Computed values

We ran GGA-PBEsol on a niobium-for-zirconium substitution in ZnPtIrZr in I4̄m2, tetragonal (1 in 8) and found that its density of states within about 0.4 eV of the Fermi level is 0.327 states/eV per atom.
We ran r2SCAN+SOC on CuMoTi₆ in I4/mmm, tetragonal and found that its density of states within about 0.4 eV of the Fermi level is 1.201 states/eV per atom.
We ran r2SCAN meta-GGA on neutral vanadium on the manganese site in MnW₃V₄ in P4/mmm, tetragonal (32-atom cell) and found that its density of states within about 0.4 eV of the Fermi level is 0.769 states/eV per atom.
When a neutral Ti-on-Zn antisite in Ti4Zn in I4/mmm (25-atom cell) is calculated with AM05, the density of states within about 0.4 eV of the Fermi level is 1.383 states/eV per atom.
When a neutral vacancy on the lanthanum sublattice (8-fold site) in BiSn₄La₃ in I4/mcm, tetragonal (32-atom cell) is calculated with HSE06 hybrid DFT, the density of states within about 0.4 eV of the Fermi level is 0.424 states/eV per atom.
We ran r2SCAN meta-GGA on Ni₄PtFe₃ in R3̄m, rhombohedral and found that its density of states within about 0.4 eV of the Fermi level is 0.774 states/eV per atom, its spin polarisation near the Fermi level is -66.42 % and its largest spin moment on one atom is 3.059 μB.
When a gallium-for-silicon substitution (9-fold site) in Ni₆LaSi₄ in P6̄m2, hexagonal (1 in 12) is calculated with DFT-LDA, the density of states within about 0.4 eV of the Fermi level is 0.566 states/eV per atom.
We ran HSE06 hybrid DFT on a tantalum-for-hafnium substitution (site 2 of 3) in InTiHf₃ in Cmcm, orthorhombic (3.33% Ta) and found that its density of states within about 0.4 eV of the Fermi level is 0.684 states/eV per atom.